Simulation summary

According to DFT (r2SCAN), the (001) surface of CrAlBeO4 (#91) has a γ_surf of 1.72 J/m2. According to r²SCAN+rVV10, the (312) surface of Be5Cu9AgSi5Te20 (#82) (remark: may be polar) has a γ_surf of 0.61 J/m2. According to DFT (r2SCAN), the (116) surface of Y3Ge8 (#71) has a γ_surf of 0.82 J/m2. At the DFT (r2SCAN) level, the (001) surface of Co5Si (#123) shows a γ_surf of 2.18 J/m2. At the r²SCAN+rVV10 level, the (1-10) surface of Sn2HfY2Pb6Te13 (#2) shows a γ_surf of 0.34 J/m2. At the r²SCAN+rVV10 level, the (100) surface of Cu3AsS4 (Pmn21) shows a γ_surf of 0.48 J/m2. According to DFT-PBEsol, the (101) surface of Zr3Mg2N5 (#71) has a γ_surf of 1.71 J/m2. At the r²SCAN+rVV10 level, the (201) surface of HfGe7Si4Se24 (#1) (remark: may be polar) shows a γ_surf of 0.61 J/m2. At the DFT (r2SCAN) level, the (11-2) surface of VReSi4 (C2/m) shows a γ_surf of 2.07 J/m2. At the DFT (r2SCAN) level, the (110) surface of Ga7Ag16TlB8O32 (#82) shows a γ_surf of 0.66 J/m2. According to DFT (r2SCAN), the (11-20) surface of W3TiHf2 (#194) has a γ_surf of 2.81 J/m2. According to DFT (r2SCAN), the (210) surface of Al2CS (#33) has a γ_surf of 1.49 J/m2. According to DFT (r2SCAN), the (110) surface of W3Ti (#71) has a γ_surf of 3.42 J/m2. According to DFT (r2SCAN), the (100) surface of Cu2BiTbO2S2 (#99) has a γ_surf of 0.89 J/m2. At the r²SCAN+rVV10 level, the (105) surface of CaBe2As2 (I4/mmm) shows a γ_surf of 0.65 J/m2. According to DFT (r2SCAN), the (051) surface of GaPt3Ge5 (#44) has a γ_surf of 0.79 J/m2.